Simulation summary

We ran PBEsol on CoPt4Ni (space group P4/mmm) and found that its bulk modulus B0 is 264 GPa.
When a (110)-oriented film of Y5Te (~13 Å thick) is calculated with vdW-DF-cx, the D(E) averaged from about 0.2 eV below to about 0.2 eV above EF is 1.268 states/eV per atom.
When V4W5 (space group C2/m) is calculated with PBEsol, the bulk modulus B0 is 267 GPa.
When zircon-type scandium orthoarsenate (space group I41/amd, #141) is calculated with PBEsol, the volume per atom is 11.6 Å³/atom.
When CaNb6Sn6 (space group P6/mmm) is calculated with HSEsol, the D(E) averaged from about 0.4 eV below to about 0.4 eV above EF is 0.347 states/eV per atom.
When Mg substituting for Hg in cinnabar-type mercuric telluride (1 in every 12 substituted) is calculated with rVV10 (remark: doubtful: it includes the strain energy of another functional's geometry), the ΔE_sub is -1.35 eV.
We ran r2SCAN on a neutral Cs vacancy in Hg2SnCs2Te4 (space group P-1, #2) (36-site supercell, all Δμ = 0 relative to the elemental phases) (remark: doubtful: it includes the strain energy of another functional's geometry) and found that its formation energy is 2.59 eV.
When Ru3Ta (space group P63/mmc, #194) is calculated with TM, the D(E) averaged from about 0.4 eV below to about 0.4 eV above EF is 1.163 states/eV per atom.
When a neutral In-on-Al antisite in AlGaInN3 (space group P63mc, #186) (calculated in a cell of 48 atoms) is calculated with r2SCAN, the average outward relaxation of the first-neighbor shell around the defect is 0.180 Å and the maximum displacement of a host atom from its unrelaxed position is 0.204 Å.
We ran PBEsol on a neutral Y vacancy in L12 YPd3 (space group Pm-3m) (32-atom cell, Pd-rich) (remark: doubtful) and found that its formation energy is 2.35 eV.
We ran HISS on a neutral O vacancy (site 3 of 4) in CaPbTi2O6 (space group Amm2) (30-atom cell) and found that its calculated maximum bandgap in the neighbourhood of the Fermi energy is 2.324 eV and its calculated HOMO-LUMO gap is 2.009 eV.
We ran PET-OMAD-S (machine-learned potential) on Al2Ta3W3 (space group Pmm2, #25) and found that its formation energy per atom is -0.10 eV per atom.
We ran r2SCAN on AlCr3Nb2 (space group R-3m, #166) and found that its a-axis lattice constant is 4.816 Å and its cell length c is 12.65 Å.
When the (11-20) surface of KPF6 (space group R-3) (7.3 Å film) is calculated with GAM, the calculated Eg is 7.53 eV.
We ran r2SCAN on the (10-10) surface of GaMg2 (space group R32, #155) (6.2 Å slab) and found that its WF is 3.55 eV.
When a (100)-oriented film of Pd2ThGe2 (t ≈ 8 Å, outermost Ge atoms replaced with Sn) is calculated with r2SCAN, the WF is 4.25 eV.
When Cs substituting for Ba in Ba2Se3 (space group Cmc21, #36) (1 in every 12 substituted) is calculated with PBEsol (remark: doubtful), the ΔE_sub is 2.41 eV.
When the (010) surface of In3NP2 (space group Imm2) (11.9 Å film) is calculated with PBEsol, the electron affinity χ is 5.13 eV.
When the (010) surface of Cu6Ag (space group Immm, #71) (7.0 Å slab) is calculated with vdW-DF-cx, the WF is 4.21 eV.
We ran LDA on a freestanding sheet of Sn4MoS10 (space group C2/m, #12) (2 ML) and found that its magnetic moment per atom is 0.06 μB/atom.
When VSrSi2O7 (space group P21/m, #11) is calculated with r2SCAN, the largest on-site spin moment is 0.782 μ_B.
When SnHfS4 (space group P3m1, #156) is calculated with HISS, the calculated maximum bandgap in the neighbourhood of the Fermi energy is 2.326 eV and the calculated HOMO-LUMO gap is 2.326 eV.
When the (100) surface of NiPdGeSi (space group Pmn21, #31) (5.0 Å slab) is calculated with PBEsol (remark: doubtful: the average over energy may be far from the value at the Fermi level itself, and can even change the other way), the D(E) averaged from about 0.2 eV below to about 0.2 eV above EF is 0.397 states/eV per atom.
We ran MACE-MPA-0 (machine-learned potential) on Bi4Ca4O8ICl3 (space group Cm, #8) and found that its formation energy per atom is -2.11 eV per atom.